First-principles data

Formula; Space group; Case; expt.; Functional; Remark; Result
BiSnAu₂; Pmmn; (100) facet, 8.8 Å slab; -; PBEsol; doubtful; density of states within about 0.2 eV of the Fermi level 0.459 states/eV per atom
BiSrSe₂F; P4/nmm; two-dimensional (2D) nanosheet, layer number N = 1; -; r2SCAN+D3(BJ); -; cleavage energy 0.58 J/m2
HCdOF; -; slab cut parallel to the (010) plane, ca. 11 Å thick, in the ordered crystal's own setting; -; r2SCAN; -; electron affinity 4.44 eV
FeZn2; I41/amd; -; -; PBEsol; -; bulk modulus 133 GPa
Cu₂Mg₂Ca₃As₄; P3̄m1; -; -; HSE06; -; "calculated widest gap near the Fermi level 0.959 eV; calculated gap between filled and empty levels 0.959 eV"
Ga₃PdSc₄; Pmm2; Hf-on-Sc substitution (next to 7 Ga), 1-in-16 replacement; -; vdW-DF2; doubtful: it includes the strain energy of another functional's geometry; substitution energy 0.57 eV
PtBaGe; P2₁3; K-on-Ba substitution, doped with 25% potassium; -; SCAN; -; density of states within about 0.4 eV of the Fermi level 0.404 states/eV per atom
AlMo₂W; P4₂/mmc; Ta-on-W substitution, 1-in-8 replacement; -; r2SCAN; -; substitution energy -0.30 eV
CoSc₂Si₂; C2/m; -; -; MACE-MPA-0 (machine-learned potential); -; energy of formation -0.84 eV/atom
PbPd₂Ce₂; P4/mbm; -; -; r2SCAN; -; calculated band gap 0.00 eV
W₅V₄; C2/m; (001) facet, 19.5 Å slab; -; MACE-MPA-0 (machine-learned potential); -; surface energy 3.82 J/m2
W₂YbLiO₈; P2/c; -; -; r2SCAN; -; density of states within about 0.4 eV of the Fermi level 1.032 states/eV per atom
Sc3C; Immm; -; -; r2SCAN; -; bulk modulus 75 GPa
Zn₂Co₂Cr; I4/mmm; neutral Cr antisite on the Zn site, calculated in a cell of 25 atoms; -; r2SCAN; doubtful; "mean outward shift of the defect site's first shell of neighbours -0.005 Å; largest shift of a host atom 0.079 Å"
Ga₃RhSr; I4mm; (100) facet, 10.8 Å slab; -; WC; -; work function 3.63 eV
CrKS₂; R3m; Mg-on-Cr substitution, 1-in-7 replacement; -; PBEsol+DMFT; -; "largest lasting moment of a d shell in the paramagnet 3.049 μB; largest instantaneous moment of a d shell 3.277 μB"
AuCaAs; P6̄m2; (112̄0) facet, 10.8 Å slab; -; r2SCAN; -; density of states within about 0.2 eV of the Fermi level 0.236 states/eV per atom
RbAgSiF6; P312; neutral He interstitial, 27-atom cell, from the pure elements; -; PBEsol; -; defect formation energy 0.05 eV
Au₂Y₃Ge₄; C2/m; (010) facet, 4.4 Å slab; -; PET-OMat-S (machine-learned potential); -; surface energy 0.85 J/m2
MoMg₃O₆; R3; neutral vacant Mo site, calculated in a cell of 70 atoms; -; r2SCAN; -; "net spin moment of the cell 6 μB; largest spin moment on one atom 0.828 μB"
LuY₄P₅; I4/m; -; -; LDA; doubtful: it includes the strain energy of another functional's geometry; energy of formation -1.67 eV/atom
Ca2ZnO3; Immm; neutral Ca-on-Zn antisite, 30-atom cell; -; GW (G₀W₀@r2SCAN); -; "calculated widest gap near the Fermi level 5.020 eV; calculated gap between filled and empty levels 5.020 eV"
Ni6SiS2; I4mm; Ga substituting for Si, 1 in 4; -; r2SCAN; -; "lattice constant a 3.488 Å; lattice constant c 17.76 Å; mean distance from the doped site to its 12 nearest neighbours 2.498 Å; change in volume per atom 0.618 %"
Co₃Si; P6₃/mmc; Sb-on-Si substitution, 1-in-6 replacement; -; mBEEF; -; density of states within about 0.4 eV of the Fermi level 0.914 states/eV per atom
Sc2HfZn6; P6/mmm; neutral Zn vacancy, 27-atom cell; -; AM05; -; density of states within about 0.4 eV of the Fermi level 0.727 states/eV per atom
Ir5Co9; P3m1; Au substituting for Ir (site 3 of 5), 20% Au; -; BLYP; -; "density of states within about 0.4 eV of the Fermi level 1.210 states/eV per atom; spin polarisation near the Fermi level -17.64 %; net spin moment of the cell 14.79 μB; largest spin moment on one atom 1.643 μB"
TiSn₂O₄; P4₂/mbc; Hf-on-Sn substitution, 1-in-8 replacement; -; HLE17; -; "net spin moment of the cell 2 μB; largest spin moment on one atom 0.520 μB"
Fe₃As; P6₃/mmc; (101̄0) facet, 13.0 Å slab; -; r2SCAN; -; net moment 2.05 μB/atom
NiAs-type BaO; -; -; BaO (Fm-3m): band gap = 4.2 eV (single crystal); vdW-DF-cx; -; "calculated widest gap near the Fermi level 2.389 eV; calculated gap between filled and empty levels 2.389 eV"
Al₅IrHf; P4/mmm; Ta-on-Hf substitution, 1-in-4 replacement; -; HISS; -; density of states within about 0.4 eV of the Fermi level 0.273 states/eV per atom
AlGaCo₂Ir₂Ti₂; P4̄m2; neutral Co antisite on the Ti site (site 2 of 2), calculated in a cell of 32 atoms; -; r2SCAN; -; "density of states within about 0.4 eV of the Fermi level 0.325 states/eV per atom; spin polarisation near the Fermi level 57.65 %; net spin moment of the cell 10.99 μB; largest spin moment on one atom 2.028 μB"
BiBa₂KO₅; Immm; -; -; r2SCAN+rVV10; -; energy of formation -2.11 eV/atom